Computed values

| Crystal | Space group | System | Theory | Remark | Result |
|---|---|---|---|---|---|
| amorphous 10:1:1 indium-gallium-zinc oxide | - | O atom (of a hydroxyl; neighbours Zn at 1.99 Å (which has 5 O), In at 2.25 Å (6 O), In at 2.33 Å (5 O); H at 0.988 Å; 0.99 Å from the defect) at interstitial H (charge +1; as a hydroxyl; nearest metals Zn at 2.5 Å, In at 2.8 Å, In at 2.9 Å, In at 2.9 Å and In at 3.0 Å) | r2SCAN with a full core hole | such values missed their lab check; a learned potential made the glass | change in oxygen K-edge X-ray absorption onset energy from that of the same atom without the defect 2.08 eV; O K-edge XAS centroid shift vs. the same atom in the defect-free structure 1.11 eV |
| elementary step SiH2F2* → SiH2F* + F* on the Si-terminated (210) surface of HfSi (cell with b < c < a) | - | - | harmonic transition-state theory on rev-vdW-DF2 | this method missed its lab check on barriers; no saddle, as the path falls straight to the products | log10 of the forward rate constant in s⁻¹ at 200 °C 10.4; log10 of the forward rate constant in s⁻¹ at 300 °C 10.8; log10 of the forward rate constant in s⁻¹ at 400 °C 11.1; base-10 logarithm of the per-site reverse rate constant in s⁻¹ at 300 °C and unit coverages 9.7; log10 of the reaction probability per incident gas molecule at 300 °C 0.0 |
| the gas-phase reaction MoH2Cp2 + SiH(NH2)3 → MoH3Cp + Si(NH2)3(cyclo[CHCHCHCHCH]) | - | second reactant: a molecular model of a hydride on nitride; surface modeled: silicon nitride | transition-state theory with Eckart tunneling on r2SCAN-D4//ωB97X-D3(BJ) | not checked against measurements; another of the model's groups binds in the highest saddle, which may lie too low; needs a change of spin, so may be far slower | decadic logarithm of the infinite-pressure rate coefficient in cm³ s⁻¹ molecule⁻¹ for the singlet route at 100 °C -47.2; decadic logarithm of the infinite-pressure rate coefficient in cm³ s⁻¹ molecule⁻¹ for the singlet route at 200 °C -38.5; decadic logarithm of the infinite-pressure rate coefficient in cm³ s⁻¹ molecule⁻¹ for the singlet route at 300 °C -34.0; decadic logarithm of the infinite-pressure rate coefficient in cm³ s⁻¹ molecule⁻¹ for the singlet route at 400 °C -31.3 |
| rutile SnO2 | P42/mnm | Zn on Sn's site, charge +1, spin 3/2, about Cs symmetry, nucleus: Sn with 6 O at 2.01 to 2.15 Å, 2.15 Å from the atom with the most spin, mean of 2 alike | HSE06 | a lower, rearranged state exists; the isotropic part lacks core polarization | isotropic ¹¹⁹Sn hyperfine coupling constant A_iso 50.8 MHz; anisotropic ¹¹⁹Sn hyperfine coupling constant b (A∥ = a + 2b) 1.83 MHz |
| zinc(II) oxide | - | Os at the Zn position, charge +3, spin 1/2, about Cs symmetry, nucleus: Os with 5 O at 1.79 to 2.07 Å, part of the defect and with the most spin | PBEsol on HSE06 geometries | transition-metal guests' couplings missed their lab check; much of the isotropic part may be the PAW potential's error; the PAW potential made test molecules' isotropic parts too large; the orbital term is left out, and may be large; the isotropic part lacks core polarization | ¹⁸⁹Os isotropic hyperfine coupling constant -198 MHz |
| amorphous 3:1:2 indium-gallium-zinc oxide | - | H atom (neighbours In at 1.81 Å (which has 5 O); nearest O at 2.69 and 2.72 Å) at an O vacancy with one H 2.1 Å away (charge -1; as H on metal; the missing O was bonded to 3 In; the metals nearest to the vacant site are In at 1.8 Å, In at 2.1 Å, In at 2.5 Å, In at 3.7 Å and In at 3.7 Å) | r2SCAN | such values missed their lab check, which had only other elements; a learned potential made the glass; the structure isn't a minimum in HSE06; it may ionize in a larger cell; metals trap two of the electrons, and in HSE06 such forms are almost never as stable as charge +1 | nuclear quadrupole coupling constant C_Q of ²H 0.043 MHz; quadrupolar asymmetry 0.24 |
| gaseous Mg(NEt2)(OH) | - | name: (diethylamido)(hydroxo)magnesium | binary-encounter-Bethe (BEB) theory on G0W0 levels//ωB97X-D3(BJ) | not checked against measurements | rate coefficient for ionization by electron impact (Maxwell–Boltzmann distribution, k_BT_e = 2 eV) 7.8e-16 m³/s; rate coefficient for ionization by electron impact (Maxwell–Boltzmann distribution, k_BT_e = 3 eV) 5e-15 m³/s; rate coefficient for ionization by electron impact (Maxwell–Boltzmann distribution, k_BT_e = 5 eV) 2.9e-14 m³/s; rate coefficient for ionization by electron impact (Maxwell–Boltzmann distribution, k_BT_e = 10 eV) 1.4e-13 m³/s |
| amorphous In-Ga oxide (In:Ga = 1:5) | - | O atom (bonded to 2 In and 2 Ga; 2.94 Å from the defect) at interstitial H (charge -1; as a hydroxyl; nearest metals Ga at 2.3 Å, Ga at 2.7 Å, Ga at 2.7 Å, Ga at 2.7 Å and In at 2.8 Å) | LAK on r2SCAN geometries | such values missed their lab check; a learned potential made the glass; metals trap two of the electrons, and in HSE06 such forms are almost never as stable as charge +1; includes a lasting rearrangement of the glass | ¹⁷O QCC (C_Q) 1.41 MHz |
| amorphous In-Ga-O with In:Ga = 1:2 | - | Ga atom (bonded to 4 O at 1.84 to 1.87 Å), defect-free, melt-quenched sample 7 | r2SCAN with semicore states | such values missed their lab check; a learned potential made the glass | ⁷¹Ga quadrupole coupling C_Q (eQV_zz/h) 13.3 MHz |
| a shorted capacitor of wurtzite Al0.67Sc0.33N (0001) between Ti-ended TiN(111) electrodes | - | 8 cation planes thick, ordered alloy with zigzag chains of the rarer cation, rock-salt TiN strained to fit the film, abrupt single-domain model, with Mo in place of the metal of the electrode's first plane at its top interface, polarized toward the top interface | r2SCAN+rVV10 | not checked against measurements | average out-of-plane polar off-centering of cations relative to anions in the bulk 0.50 Å |
| Pbca-ZrO2 (antipolar orthorhombic polymorph) | - | coherent with the (101) plane of the polar phase at -1% biaxial strain, in its own most stable orientation | LDA | not checked against measurements | min(a_pc, b_pc, c_pc) 4.966 Å; pseudocubic lattice parameter b_pc, with a_pc ≤ b_pc ≤ c_pc 5.020 Å; longest pseudocubic lattice parameter 5.204 Å |
| the gas-phase ligand exchange MoOF4 + SiCl4 → MoOClF3 + SiCl3F | - | - | r2SCAN-D4//ωB97X-D3(BJ) | not checked against measurements | ΔH of reaction at 298 K -33.5 kJ mol⁻¹ |
| BH2OC(CH3)(CHC(CH3)(O)) on Ir(100) | - | - | rev-vdW-DF2 | a bond is so stretched that an adsorbate may be little more than its pieces; a lower, chelated state may have been missed; some starts fell apart, so it may be short-lived | longest O-C bond length in the adsorbate 1.43 Å; longest C-C bond length in the adsorbate 1.52 Å |
| Br-doped InGaZnO4 (R3m, 6.25% of O sites substituted, 3.1×10²¹ cm⁻³) | - | Ga–Zn layer-segregated crystal, periodically repeated neutral dopant, 3m-symmetric site next to 1 Ga and 3 Zn, fixed undoped r2SCAN cell, no spin–orbit coupling | TASK on r2SCAN geometries | not checked against measurements; the structure may be peculiar to so small a cell; the Fermi level is uncertain | E_F relative to the CB edge 1.613 eV |
| one S atom on free-standing graphene with a trivacancy | - | - | r2SCAN+rVV10 | barely checked against measurements | E_b (most stable site, vs. free atom, positive when bound) 6.01 eV; energy relative to an adatom on the pristine sheet, at its deepest site -5.44 eV |
| wurtzite BeO | P63mc | As on O's site, neutral, 1 unpaired electron, 1e20 defects/cm³, averaged over directions | r2SCAN + T-matrix and Boltzmann transport | this method missed its lab check; leaves out scattering by the defect's spin or reorientation | phonon thermal conductivity at 200 K 135 W/mK; phonon thermal conductivity at 400 K 99.4 W/mK; phonon thermal conductivity at 600 K 76.5 W/mK |
| monoclinic hafnia | - | Ba at the Hf position next to the H interstitial, charge 0, spin 1/2, about C1 symmetry, nucleus: Ba with 8 O at 2.39 to 3.22 Å and 1 H at 2.95 Å, part of the defect, 4.43 Å from the atom with the most spin | DD-PBE0 on HSE06 geometries | this charge is never the stable one; the isotropic part lacks core polarization | isotropic ¹³⁷Ba hyperfine coupling a 85.9 MHz; anisotropic ¹³⁷Ba hyperfine parameter b (A∥ = a + 2b) 27.4 MHz |
| pristine (0001) facet of hexagonal-phase La2O3 | - | Cl atom (bonded to Si, and to La of the surface) of intact adsorbed SiMe3Cl, surface concentration Γ = 0.83 nm⁻² | PBEsol ΔSCF on r2SCAN+rVV10 geometries | not checked against measurements; at best metastable, as a reacted form is lower; a little less sure, as it converged slowly | Cl 2p3/2 binding energy shift relative to Cl bonded to Si in gas-phase trimethylchlorosilane -0.61 eV |
| α-cristobalite SiO2(101) with 4.9 single silanols per nm² | - | C atom (in C12H14Y; bonded to 3 C and Y; one of 2 alike) of the adsorbed product of the step O-H* + Y(MeCp)3 → O-Y(MeCp)2* + MeCpH, coverage 0.61 per nm² | r2SCAN+rVV10 | the product may have lower forms | length of the shortest carbon–carbon bond 1.41 Å; longest C-C bond distance 1.50 Å; bond length d(C-Y) 2.73 Å; Δz above the uppermost heavy atom of the adsorbate-free surface 2.3 Å |
| C dangling bond (backed by three Si, a C adatom on the hollow site) with added H near the interface of SiO2 on the polar faces of 4H-SiC (model 3) | - | in a-SiO2 0.4 Å from interface 1, the Si-face 4H-SiC(0001)/a-SiO2 interface | HISS | one site in one model; shallow levels aren't counted; a lower structure may be missing | most stable charge state from the VBM to the CBM of 4H-SiC 0.00 e |
| boron nitride | F-43m, cubic | Zn at the B position next to a vacant B site, at the global minimum of its migration energy profile | PBEsol | the pair may not be bound; not checked against measurements | lowest principal value of the elastic dipole tensor for q = -4, E_F = E_VBM (positive = expansive) 33.1 eV; middle eigenvalue of the elastic dipole tensor, charge state -4, E_F at the valence band maximum (positive for lattice expansion) 33.5 eV; most positive principal value of the elastic dipole tensor for charge state -4, Fermi level pinned at the VBM (positive for an expansive defect) 34.3 eV |
| Si-Cl bond scission by NH3 in the halogen-etched Si model cluster Si(SiH3)3-Cl in water | - | with 3 extra explicit water molecules and 1 M etchant, via an associative route | ωB97M-V/SMD//B3LYP-D4 | this method missed its lab check; rough, as its top isn't a saddle | ΔG‡ component at 25 °C from the electronic energy in vacuum 59.7 kJ mol⁻¹; implicit solvation term in ΔG‡ (25 °C) -91.4 kJ mol⁻¹; ZPE contribution to ΔG‡ at 25 °C 13.5 kJ mol⁻¹; thermal enthalpy contribution to the Gibbs free energy of activation at 25 °C -3.2 kJ mol⁻¹ |
| clean Ta(110) single-crystal surface | - | ordered monolayer of the alcohol C12H26O (R-OH → RO* + ½ H2, R = dodecyl), packing density 5.21 molecules/nm², 2 per supercell | rev-vdW-DF2 | - | N_gauche in the tails 0 per cell; average number of bonds formed with the substrate 3 per molecule; average adsorbate–substrate bond length d(O–Ta) 2.23 Å |
| gaseous chlorine trifluoride (ClF3) | - | F atom (bonded to Cl; F-Cl 1.71 Å; one of 2 alike), isolated molecule | CCSD(T) with a fixed core hole on r2SCAN+rVV10 geometries | - | ΔBE(F 1s) vs. F bonded to H in HF(g) -2.19 eV |
| H atom transfer from adsorbed CH2CH2N(CH2)CH2 to the Al-terminated Ni2Al3(10-11) surface, leaving CH2CHN(CH2)CH2* | - | - | harmonic transition-state theory on optB88-vdW//rev-vdW-DF2 | the same calculation in rev-vdW-DF2 missed its lab check on barriers | log10 of the forward rate constant in s⁻¹ at 200 °C 3.7; log10 of the forward rate constant in s⁻¹ at 300 °C 5.4; log10 of the forward rate constant in s⁻¹ at 400 °C 6.6; base-10 logarithm of the per-site reverse rate constant in s⁻¹ at 300 °C and unit coverages 4.7 |
| ZnTe | F-43m | in shear on (111) along [-1-12], other stresses relaxed | RPBE | - | Cauchy shear stress at 21% shear strain 4.09 GPa; Cauchy shear stress at 24.5% shear strain 4.63 GPa; Cauchy shear stress at 28% shear strain 4.98 GPa; Cauchy shear stress at 29.8% shear strain 4.97 GPa; Cauchy shear stress at 30.6% shear strain 4.93 GPa; Cauchy shear stress at 31.5% shear strain 4.73 GPa |
| gas-phase ligand exchange via proton transfer ReF6 + (CH3)3CNH2 → Re((CH3)3CNH)F5 + HF | - | - | ωB97M-V//ωB97X-D3(BJ) | this method missed its lab check on activation energies; strong spin-orbit coupling is left out | ΔH‡(298 K) relative to separated reactants on the doublet surface 46.0 kJ mol⁻¹ |
| C | Fd-3m | Be on C's site next to Be on C's site, charge 0, spin 1, about C3v symmetry, nucleus: C with 4 C at 1.54 Å, 2.45 Å from the atom with the most spin, mean of 6 alike | DD-PBE0 on HSE06 geometries | - | isotropic ¹³C hyperfine coupling constant 6.40 MHz; axial component b of the carbon-13 hyperfine tensor (A∥ = a + 2b) 2.03 MHz; N↑ − N↓ in the atom's Voronoi cell 0.028 electrons |
| bare β-Ga2O3(010) | - | F atom (in F5W; bonded to W; F-W 1.87 Å; one of 2 alike) of reacted WF6 (split into F5W (on Ga and O) and F (on Ga)), coverage 0.73 per nm² | PBEsol ΔSCF on r2SCAN+rVV10 geometries | its lab check passed, but had no case like this; the surface is metastable, as it has a lower form; other products may be lower | F 1s BE (vs. E_vac of the adsorbate-free surface, one-point calibration to experiment) 691.05 eV |
| α-In2Se3-type monolayer In2S2Se (S-In-S-In-Se, bottom to top) | - | polar form: 4-fold metal down, uniform switching, fixed cell, starting 4-fold down and 6-fold up, s = path length over all atoms | r2SCAN+rVV10 | not checked against measurements | E(s) − E(0) at s = 2.72 Å 22.0 meV per 5-atom cell; E(s) − E(0) at s = 3.11 Å 30.6 meV per 5-atom cell; E(s) − E(0) at s = 3.5 Å 37.0 meV per 5-atom cell; E(s) − E(0) at s = 3.76 Å 34.0 meV per 5-atom cell; E(s) − E(0) at s = 4.14 Å 20.8 meV per 5-atom cell; E(s) − E(0) at s = 4.51 Å 6.1 meV per 5-atom cell |
| interstitial O near the interface of amorphous HfO2 on amorphous Al2O3 | - | 5.8 Å into the amorphous HfO2 from interface 1, bonded to 3 Hf + 1 O at charge +2, bonded to 4 Hf at charge -2, Fermi level at the VBM of amorphous HfO2, against O2 molecules | HISS | one site in one model; includes a wider rearrangement of the stack; the defect moves or rebonds away from this site; not converged with the cell's size; its depth differs with its charge; not checked against measurements | formation energy, charge state -1 3.03 eV; formation energy, charge state -2 4.43 eV |
| aluminum nitride | F-43m, cubic | under [100] uniaxial tensile stress | r2SCAN | not checked against measurements; in r2SCAN an instability sets in before the peak | engineering strain corresponding to the ideal tensile strength 45 % |